H-terminated Si(100)-(2×1) with one H per dimer atom, reaction Si-H* + TaF5 → Si-TaF4* + HF (ligand exchange on a hydrogen-ended surface), cell area 1.18 nm² | r²SCAN+rVV10 | transition-state shift in the cell's outward dipole with respect to the surface before the reaction step: -0.23 e Å | Hirshfeld charge Q_Hirsh (reacting Si, TS): -0.06 e | Hirshfeld charge Q_Hirsh (reacting H, TS): 0.04 e | Hirshfeld charge Q_Hirsh (reacting Ta, TS): 1.08 e | Hirshfeld charge Q_Hirsh (reacting F, TS): -0.18 e | change in outward dipole moment per cell from the pre-reaction to the post-reaction surface (any gaseous product removed): -0.11 e Å
Si0.5Ge0.5(100)-(2×1), with one F on each dimer atom, etch step (*Ge)(*Si)(*SiF)GeF + F2(g) → (*Ge)(*SiF)GeF2 + *SiF (F2 breaking the Ge-Si back bond), at the Ge that starts bonded to F at 1.75, Si at 2.40, Si at 2.47 and Ge at 2.44 Å, whose 2.40 Å bond breaks, 1.22 nm² cell | r²SCAN+rVV10 (remark: one random arrangement of the alloy) | change in outward dipole moment per cell after the reaction step and removal of any gaseous product, relative to the surface before the step: -0.10 e Å